First-principles data

- Pt2Pd8Bi (C2/m): DFT-LDA calculated E$_{gap}$ 0.00 eV